Computed values

* Si(110) slab with H atoms on the remaining surface sites, band of the bend of SiH bonded to two Cl and Si (the higher in wavenumber of 2 such; one mode per cell) at the reacting site after the step SiHCl3(g) → SiHCl2* + Cl* (at two bonded surface atoms (bare Si and bare Si)), supercell cross-section 1.3 nm²: r2SCAN+rVV10 (remark: not checked against measurements; this method's intensities are noisy on Si and Ge, and weak ones by twofold or more; the product may have lower forms) IR band intensity per simulation cell (electric field along the surface normal) 0.8 km/mol
* β-Si3N4(0001) with 6.0 NH2 and 6.0 NH per nm², band of the antisymmetric N-H stretch of hydrogen-bonded NH2 bonded to Si (one mode per cell) at the reacting site before the step N-MoF5* + N2H4 → N-MoF4(NHNH2)* + HF (earlier: MoF6 binds at N-H and loses F as HF; one surface proton had also moved), 1.5 nm² cell: PBEsol (remark: not checked against measurements) IR band intensity per simulation cell (electric field along the surface normal) 18 km/mol
* α-cristobalite SiO2(101) with 4.9 single silanols per nm², band of the torsion of OH bonded to Hf (one mode per cell) at the reacting site before the step Hf-O-H* + SiH3(NiPr2) → Hf-O-SiH3* + HNiPr2 (earlier: HfCl4 binds at O-H and loses Cl as HCl, then H2O replaces the grafted group's Cl with OH, releasing HCl (three times)), 1.6 nm² cell: PBEsol (remark: not checked against measurements; less sure, as it couples to atoms that were held) IR band intensity per simulation cell (electric field along the surface normal) 12 km/mol
* Co(0001) (clean), band of the up-and-down vibration of H bonded to three Co (one mode per cell) at the reacting site after the step EtSH → SEt* + H* (EtSH dissociates at a bond to H), supercell cross-section 0.8 nm²: PBEsol (remark: not checked against measurements; the product may have lower forms) IR band intensity per simulation cell (electric field along the surface normal) 0.1 km/mol
* hydroxyl-terminated monoclinic HfO2(-111) with 2.3 terminal and 2.3 bridged OH per nm², band of the bend of OH bonded to two Hf (the 3rd highest in wavenumber of 5 such; one mode per cell) at the reacting site after the step O-H* + HfBr4 → O-HfBr3* + HBr, supercell cross-section 1.3 nm²: PBEsol (remark: not checked against measurements; the product may have lower forms) IR band intensity per simulation cell (electric field along the surface normal) 68 km/mol
* bare Ru(0001), band of the skeletal bend at N bonded to two C, Hf and Ru (the lower in wavenumber of 2 such; one mode per cell) at the reacting site after the step Hf(NMe2)4 → Hf(NMe2)3* + NMe2*, 1.0 nm² cell: rev-vdW-DF2 (remark: not checked against measurements; the product may have lower forms) IR band intensity per simulation cell (electric field along the surface normal) 0.3 km/mol
* hydroxylated α-Al2O3(0001), with 15.3 bridging OH per nm², band of the bend of CH bonded to two C and Hf (the 8th highest in wavenumber of 8 such; one mode per cell) at the reacting site after the step O-H* + Hf(MeCp)2Me(OMe) → O-Hf(MeCp)2(OMe)* + CH4, 1.4 nm² cell: PBEsol (remark: not checked against measurements; the product may have lower forms) IR band intensity per simulation cell (electric field along the surface normal) 11 km/mol